Simulation summary

monoclinic LaSc3S6 (space group P21/m) / DFT-r2SCAN / bulk modulus K: 82 GPa
cubic NiInSn (space group F-43m), 119Sn Mössbauer spectrum / DFT-r2SCAN / δIS (Sn, rel. to CaSnO3 or SnO2): 1.80 mm/s / Sn quadrupole splitting: 0.00 mm/s
LaGaOSe2 (space group Pca21) / DFT-r2SCAN / valence-band separation Ev1 − Ev2: 0.01 eV
PdP3O9 (space group Cc) / r2SCAN shifted to the HSE06 gap / calculated energy difference ΔE (absorption onset minus band gap): 0.04 eV / threshold energy for direct absorption of 10 per micrometer: 3.69 eV / absorption coefficient at 589 nm from direct transitions: 0.00 per μm / theoretical maximum power conversion efficiency of a 0.5 μm thick solar cell from direct absorption: 9.0 %
La2Pd2Pt5Sb (space group P4/mbm) / DFT-r2SCAN / C_abs/V of a small sphere in water (400–700 nm): 13 μm²/μm³ / C_abs/V of a small sphere in water (700–1350 nm): 3.8 μm²/μm³
Ba2InSn6 (space group P-3m1) / DFT-r2SCAN / unscreened plasma energy of the conduction electrons: 4.48 eV / lowest principal unscreened plasma frequency: 2.65 eV / energy of the lowest-lying plasmon: 11.33 eV / −Re(ε)/Im(ε) at a wavelength of 633 nm: 0.17 / total solar absorptance of an opaque surface: 36 % / fraction of daylight transmitted by a 10-nm-thick film: 22 %
monoclinic Cu2HgSiTe2S2 (space group C2) / DFT-r2SCAN / Vzz(Te): 35.7 ×10²¹ V/m² / ηQ(Te): 0.75 / Vzz(S): 8.91 ×10²¹ V/m² / ηQ(S): 0.54 / S quadrupolar coupling constant CQ (absolute value): 15.0 MHz / highest ν_NQR(S): 7.83 MHz
monoclinic Tl2CuNpCl8 (space group P2/m) / r2SCAN+rVV10 / electron effective mass m*: 1.90 m0